Calculated properties

Task: estimate the r2SCAN+rVV10 result for the band of the rock of CH2 bonded to C and N (mixed with the C-C stretch of CH2 bonded to C and N; the 3rd highest in wavenumber of 4 such; one mode per cell) at the reacting site after the step O-H* + SiMe3(NC4H8) → O-SiMe2(NC4H8)* + CH4 on α-cristobalite SiO2(101) with 4.9 single silanols per nm² (1.6 nm² cell) (remark: not checked against measurements; the product may have lower forms).
Answer: infrared intensity (per cell, field normal to the surface) 1.3 km/mol

Task: estimate the HSE06 hybrid DFT result for a complex of a substitutional F impurity at the C site and a substitutional vanadium impurity at the Si site in 4H-SiC (4H polytype, charge 0, spin 1, on the hexagonal site of Si and the quasi-cubic site of C, about Cs symmetry, nucleus: Si with 4 C at 1.85 to 1.91 Å, 3.09 Å from the atom with the most spin, mean of 2 alike) (remark: the isotropic part lacks core polarization).
Answer: principal ²⁹Si hyperfine value (smallest in size) -16.6 MHz, principal ²⁹Si hyperfine value (middle in size) -17.0 MHz and principal ²⁹Si hyperfine value (largest in size) -19.8 MHz

Task: estimate the HSE06 hybrid DFT result for a substitutional As impurity at the Zn site in ordered ZnSe0.25S0.75 in #215 (alloy with ordered site occupancies).
Answer: zero phonon line (hole capture at charge 0) 1.88 eV, relaxation energy (hole capture at charge 0) 0.78 eV, mean phonon energy (hole capture at charge 0) 18 meV, lower bound on the Huang Rhys factor (hole capture at charge 0) 42.8, classical barrier to nonradiative capture (hole capture at charge 0) 0.39 eV and emission peak if radiative (hole capture at charge 0) 1.11 eV

Task: estimate the HSE06 hybrid DFT result for a complex of a substitutional N impurity at the O site and a substitutional Ti impurity at the Hf site in zircon-type HfSiO4 (charge 0, spin 1/2, about Cs symmetry, nucleus: Ti with 7 O at 2.01 to 2.27 Å and 1 N at 2.06 Å, part of the defect, 2.06 Å from the atom with the most spin) (remark: not checked against measurements).
Answer: quadrupole coupling eQVzz/h of ⁴⁷Ti 35.5 MHz and field-gradient asymmetry η 0.71

Q: What does r2SCAN meta-GGA give for interstitial H in non-crystalline In-Al oxide of metal ratio In:Al = 2:1 (average over sites) (remark: a learned potential made the glass; not checked against measurements; leaves out levels buried in the valence band, so may be too shallow; some of its traps are shallow in r2SCAN, and may ionise in a larger cell)?
A: The filled Kohn-Sham defect level relative to the conduction band minimum (charge -1, as a hydroxyl beside two trapped electrons) is -0.20 eV.

Q: What does r2SCAN+rVV10//rev-vdW-DF2 give for HCHO on the (0001) surface of ruthenium precovered with 2.9 CH2CHCH2 species per nm² (slab cell with a surface area of 1.02 nm²) (remark: the same calculation in rev-vdW-DF2 missed its lab check on clean surfaces)?
A: The adsorption energy (negative if bound) is -1.75 eV and the change in adsorption energy from the clean surface (positive if weaker) is -0.14 eV.

Task: estimate the LC-ωPBE result for a Ge dangling-bond defect (three Si nearest neighbors) near the interface of SiO2 with (001)-oriented relaxed Si0.75Ge0.25 (0.5 Å into the Si0.75Ge0.25 from interface 2, total charge 0, reaction: Ge• + NH3 → Ge-NH2 + H) (remark: one path at one site in one model; the bonds that change differ from those named; the released atom ends up bonded, not free; an end point may not be fully relaxed; not checked against measurements).
Answer: energy of the transition state relative to the neutral dangling bond alone and NH3 in the gas 2.02 eV

Q: What does rev-vdW-DF2 with HSE06 band edges give for a substitutional P impurity at the Ga site in ordered Ga0.5Al0.5Sb in #115 (atomically ordered alloy, each species in equilibrium with its pure elemental phase) (remark: not checked against measurements)?
A: The formation energy with Fermi level in mid gap is 1.80 eV and the most stable charge with Fermi level in mid gap is 0.00 e.

Q: What does r2SCAN+rVV10 give for Hf0.5Zr0.5O2 in the antipolar Pbca structure, dual-substituted on the cation sublattice with 6.25% Al and 6.25% Ta (film constrained in plane to the (001) net of the polar phase, biaxially strained by +2%, own lowest-energy orientation, alloy modeled by one Hf14Zr14Al2Ta2O64 SQS)?
A: The volume per cation site is 33.43 Å³ and the mean in-plane stress (positive if tensile) is 7.8 GPa.

Q: What does LAK on r2SCAN geometries give for an O atom (bonded to 1 In and 2 Ga at 1.85 to 2.17 Å) in a-In-Ga-O (cation ratio In:Ga = 1:2) (melt-quench model no. 4, without defects) (remark: such values missed their lab check; a learned potential made the glass)?
A: The quadrupole coupling C_Q of ¹⁷O is 4.81 MHz.

Task: estimate the harmonic transition-state theory on r2SCAN+rVV10//rev-vdW-DF2 result for Rh(CH2CHCH2)(CO)2(ad) → Rh(CH2CHCH)(CO)2(ad) + H(ad) on Al/Rh-terminated RhAl(110) precovered with CH3 at 5.9 × 10¹⁴ cm⁻² (slab cell with a surface area of 1.01 nm²) (remark: the same calculation in rev-vdW-DF2 missed its lab check on clean surfaces' barriers; the barrier may be too high, as the path starts above the reactants' lowest state; the layer rearranges into a higher form than its reference, and a lower one may exist; may be too fast, as any rise to the separated fragments isn't counted).
Answer: log10 of the forward rate constant in s⁻¹ (200 °C) -7.3, log10 of the forward rate constant in s⁻¹ (300 °C) -3.7, log10 of the forward rate constant in s⁻¹ (400 °C) -1.2 and log10 of the reaction probability per collision from the gas (300 °C, if the layer doesn't block it) -0.8

Q: What does r2SCAN ΔSCF on r2SCAN+rVV10 geometries give for an In atom (bonded to 3 N, and to O of the surface) of intact adsorbed In(NMe2)3 on am-InGaZnO4 with a surface OH concentration of 6.9 per nm² (adsorbed at an areal density of 0.86/nm²) (remark: not checked against measurements; one small patch, and a learned potential made the glass; the surface is metastable, as it has a lower form)?
A: The core-level In 3d5/2 binding-energy shift (relative to In bonded to 3 N in gaseous In(NMe2)3) is 0.06 eV, the initial-state part of the In 3d5/2 shift (relative to In bonded to 3 N in gaseous In(NMe2)3) is 1.02 eV and the final-state (screening) part of the In 3d5/2 shift (relative to In bonded to 3 N in gaseous In(NMe2)3) is -0.96 eV.

Q: What does DD-PBE0 on HSE06 geometries give for a complex of a substitutional Ga impurity at the Al site and the H interstitial in theta-Al2O3 (charge 0, spin 1/2, on the Al site with 4 O at a mean 1.77 Å, about C1 symmetry, nucleus: H with 1 O at 1.49 Å, part of the defect and with the most spin) (remark: this charge is never the stable one)?
A: The isotropic ¹H hyperfine coupling a is 904 MHz, the axial ¹H hyperfine coupling b (A∥ = a + 2b) is 8.31 MHz and the net spin on the atom (in its Voronoi cell) is 0.524 electrons.

Task: estimate the HSE06 hybrid DFT result for interstitial H near the interface of Al2O3 on cation-terminated In0.5Ga0.5As(001) (4.4 Å into the amorphous Al2O3 from interface 1, the upper cation-terminated (001) face of In0.5Ga0.5As against Al2O3, bonded to 1 O at charge +1, bonded to 1 Al at charge -1) (remark: one site in one model; one charge is only metastable; not converged with the cell's size; its depth differs with its charge; this method missed its lab check).
Answer: transition level above valence band of amorphous Al2O3 (+1/-1) 3.71 eV and transition level below conduction band of amorphous Al2O3 (+1/-1) 1.73 eV

Task: estimate the r2SCAN meta-GGA result for amorphous Ge2As3Se5 with one added Ru atom (charge state -1, averaged over the lowest-energy site in each cell) (remark: this method missed its lab check; a learned potential made the glass; the guest binds to a flaw of the glass in some cells).
Answer: distance from Ru to its nearest atom 2.41 Å

Task: estimate the RPBE//r2SCAN+rVV10 result for the etch step (*N)SiF3 + COF2(g) → *N(COF) + SiF4(g) (COF2 breaking the last Si-N back bond; once the site has reacted with 2 HF; the site also has a dative bond) on β-Si3N4(0001) with 6.0 × 10¹⁴ NH2/cm² and 6.0 × 10¹⁴ NH/cm² (A_cell = 1.50 nm²) (remark: not checked against measurements; the reference surface relaxed to a lower form).
Answer: adsorption energy before reaction (negative if bound) 0.08 eV and reaction energy (from the separated reactants to the separated products, at the best site found) -1.42 eV

Task: estimate the PBEsol ΔSCF on r2SCAN+rVV10 geometries result for a Cl atom (in AlCl2; bonded to Al; Cl-Al 2.08 Å) of reacted AlCl3 (split into AlCl2 (on F and O) and Cl (on Zn)) on fluorinated wurtzite-phase ZnO(10-10) carrying 11.9 F/nm² (adsorbed at an areal density of 0.75/nm²) (remark: not checked against measurements; the surface is metastable, as it has a lower form; other products may be lower).
Answer: core-level Cl 2p3/2 binding-energy shift (relative to Cl bonded to Al in gaseous AlCl3) -1.40 eV

Task: estimate the r2SCAN-D4/SMD//B3LYP-D4 result for the Si–N bond-breaking reaction between HF2⁻ and a cluster mimicking silicon nitride (Si(OH)3-NHSiH3) under aqueous conditions (+1 explicit H2O, [etchant] = 1 M, associative route) (remark: this method missed its lab check; with so few waters the separated reactants lie too high, so the etchant seems too reactive).
Answer: Gibbs energy of the product complex relative to the separated reactants (25 °C) -37.3 kJ/mol

Q: What does HISS give for Sb on Si's site with added H near the interface of nitrided SiO2 on the polar faces of 4H-SiC (4H-SiC (0001) Si-face/SiO2 after nitridation, interface 1, 3.1 Å into the 4H-SiC) (remark: one site in one model; a metastable level in HSE06; its depth differs with its charge; the same calculation in HSE06 missed its lab check)?
A: The transition level above valence band of 4H-SiC (+2/+1) is 1.45 eV and the transition level above valence band of 4H-SiC (+1/0) is 1.54 eV.

Task: estimate the ωB97X-D3(BJ) result for the gas-phase ligand exchange GeH4 + SiCl4 → GeH3Cl + SiHCl3.
Answer: reaction entropy at 298 K and 1 bar 29.4 J/(mol K) and zero-point contribution to the reaction enthalpy 4.7 kJ/mol

Q: What does RPBE give for a supported In_3 cluster on Mo(110) with a half-monolayer (2×1) adlayer of O in 3-fold hollows (lowest-energy isomer identified, without surface reaction) (remark: the same calculation in r2SCAN+rVV10 missed its lab check)?
A: The binding energy per atom against isolated adatoms (positive if bound) is 0.01 eV, the energy to detach one atom as an isolated adatom is -0.01 eV and the binding energy per atom against free atoms (positive if bound) is 2.05 eV.

Q: What does HSE06 on r2SCAN geometries give for an O atom (bonded to 1 In, 1 Ga and 1 Zn; 3.39 Å from the defect) at an O vacancy (charge 0; the missing O was bonded to 2 Ga and 1 Zn; nearest metals Ga at 1.5 Å, Zn at 1.8 Å, In at 2.5 Å, Ga at 3.0 Å and Zn at 3.2 Å) in In-Ga-Zn oxide (amorphous, 2:3:1 metal atomic ratio) (remark: such values missed their lab check; a learned potential made the glass)?
A: The quadrupole coupling C_Q of ¹⁷O is 1.87 MHz.

Task: estimate the HSE06 on r2SCAN geometries result for AlP (F-43m) with 6.25% of the Al atoms replaced by Be (1.5×10²¹ cm⁻³) (neutral dopants in a periodic supercell, undoped r2SCAN lattice parameters, without SOC) (remark: this method missed its lab check).
Answer: optical effective mass of the holes 0.625 m_e and unscreened plasma energy 1.83 eV

Task: estimate the PBEsol on HSE06 geometries result for Au on Si's site next to interstitial Na in diamond cubic Si in Fd-3m (charge +1, spin 1/2, about Cs symmetry, nucleus: Si with 4 Si at 2.35 to 2.44 Å and 1 Na at 2.79 Å, 4.55 Å from the atom with the most spin, mean of 2 alike) (remark: the ground state is unsure; the isotropic part lacks core polarization).
Answer: isotropic ²⁹Si hyperfine coupling a -8.64 MHz and axial ²⁹Si hyperfine coupling b (A∥ = a + 2b) -2.47 MHz

Task: estimate the PBEsol ΔSCF on r2SCAN geometries result for a complex of a substitutional F impurity at the O site and a substitutional Si impurity at the Y site in cubic Y2O3 in #206 (charge 0, on the Y site with 6 O at 2.25 to 2.33 Å, atom: O with 1 Si at 1.71 Å and 3 Y at 2.42 to 2.52 Å, 1.7 Å from the defect) (remark: such values missed their lab check).
Answer: core-level O 1s binding-energy shift (relative to the perfect crystal) 0.82 eV

Task: estimate the ωB97M-V/C-PCM//B3LYP-D4 result for W–O bond cleavage in WO2(OH)-OWO2OH (a cluster model of WO3) by HF2⁻ in aqueous solution (microsolvated with 1 extra explicit H₂O, c(etchant) = 1 mol L⁻¹, new group adds to the metal first) (remark: this method missed its lab check; the metal has fewer neighbors than in many solids, so may react far more easily than its film; the metal may hold too few waters; with so few waters the barrier may be far off; ωB97M-V's barriers on metals are below measured ones; forms with a further bridge, which can be much lower, were left out).
Answer: Gibbs energy barrier at 25 °C (largest rise from the reactants or any minimum reached first) 44.1 kJ/mol and log10 of the Eyring rate per bond in s⁻¹ (25 °C, 1 mol/L of etchant) 5.1

Task: estimate the r2SCAN meta-GGA result for interstitial Ti at the 30° Shockley partial in Ge in Fd-3m (Burgers vector 1/6⟨112⟩, line along ⟨110⟩, glide plane (111), core structure: glide set, with its core atoms paired along the line, one defect per 16.1 Å of line) (remark: this method missed its lab check in Si).
Answer: binding energy to the dislocation (positive if they attract, Fermi level at mid-gap, charge 0 at the core and +1 in the bulk) 0.25 eV and binding energy to the dislocation (positive if they attract, charge +1) 0.33 eV

Task: estimate the PBEsol on HSE06 geometries result for F on N's site next to Mg on Ga's site in wurtzite GaN in P63mc (charge 0, spin 1/2, about C1 symmetry, nucleus: Ga with 4 N at 1.94 to 1.95 Å, 3.15 Å from the atom with the most spin) (remark: this charge is never the stable one; the isotropic part lacks core polarization).
Answer: isotropic ⁶⁹Ga hyperfine coupling a 83.5 MHz and axial ⁶⁹Ga hyperfine coupling b (A∥ = a + 2b) 3.01 MHz

Task: estimate the r2SCAN meta-GGA result for an O vacancy decorated with NH near the interface of amorphous HfO2 on amorphous InGa3Zn2O8 (0.2 angstroms inside the HfO2 (amorphous) from interface 1) (remark: one site in one model; one charge is only metastable; the glass itself may hold the carrier; the passivant doesn't stay bonded at the defect; includes a wider rearrangement of the stack; the same calculation in HSE06 missed its lab check).
Answer: transition level above valence band of amorphous InGa3Zn2O8 (+6/+5) 0.42 eV and transition level above valence band of amorphous InGa3Zn2O8 (+4/0) 1.77 eV

Task: estimate the RPBE//rev-vdW-DF2 result for AlH(CH3)2* → Al(CH3)2* + H* over Al-terminated RuAl(100) in the presence of 6.5 CH3 per nm² (slab cell with a surface area of 1.07 nm²) (remark: the layer rearranges into a higher form than its reference, and a lower one may exist; an adsorbed state may be short-lived; the barrier may be too high, as the path starts above the reactants' lowest state).
Answer: reverse activation barrier from the separately adsorbed products 1.02 eV

Task: estimate the r2SCAN ΔSCF on r2SCAN+rVV10 geometries result for a C atom (in C9H21O3Ti; bonded to H, O and 2 C; one of 3 alike) of the adsorbed product of the step O-H* + Ti(OiPr)4 → O-Ti(OiPr)3* + iPrOH on am-HfO2 with a surface OH concentration of 6.7 per nm² (adsorbed at an areal density of 0.84/nm²) (remark: not checked against measurements; one small patch, and a learned potential made the glass; the product may have lower forms).
Answer: core-level C 1s binding-energy shift (relative to C bonded to H, O and 2 C in gaseous Ti(OiPr)4) -0.99 eV, initial-state part of the C 1s shift (relative to C bonded to H, O and 2 C in gaseous Ti(OiPr)4) -0.05 eV and final-state (screening) part of the C 1s shift (relative to C bonded to H, O and 2 C in gaseous Ti(OiPr)4) -0.94 eV

Q: What does r2SCAN on HSE06 geometries give for a substitutional Mo impurity at the Sn site in cassiterite (SnO2) (charge 0, spin 1, about C2h symmetry, nucleus: Mo with 6 O at 2.01 to 2.06 Å, part of the defect and with the most spin) (remark: not checked against measurements)?
A: The quadrupole coupling eQVzz/h of ⁹⁵Mo is 8.44 MHz.